Simulation summary

Task: estimate the mBEEF result for a slab cut parallel to the (001) plane of TaRh2 (thickness ≈ 12 Å, Ir substituted for the outermost Rh).
Answer: N(E) within ~0.2 eV of E_F 0.472 states/eV per atom

Task: estimate the HISS result for a slab cut parallel to the (110) plane of La4Sc (thickness ≈ 8 Å, indexed as {100} in the underlying cubic cell, Lu substituted for the outermost La).
Answer: N(E) within ~0.2 eV of E_F 1.504 states/eV per atom

Task: estimate the PBEsol result for Pd8AuSn2 (001) (Immm) (12.0 Å thick layer).
Answer: N(E) within ~0.2 eV of E_F 0.525 states/eV per atom

Task: estimate the SG4 result for the (10-10) surface of MgIn2 (P-62m) (4.8 Å film) (remark: doubtful).
Answer: N(E) within ~0.2 eV of E_F 0.560 states/eV per atom